PBEsol run on La3YO6 [No. 6] finished: mean distance from La to its 7 nearest neighbours = 2.494 Å
PBEsol run on LaLuY2O6 [No. 6] finished: mean distance from La to its 7 nearest neighbours = 2.472 Å, mean distance from Lu to its 7 nearest neighbours = 2.331 Å
PBEsol run on La2LuYO6 [No. 6] finished: mean distance from La to its 7 nearest neighbours = 2.507 Å, mean distance from Lu to its 7 nearest neighbours = 2.341 Å
PBEsol run on lanthanum yttriate [No. 10] finished: mean distance from La to its 7 nearest neighbours = 2.467 Å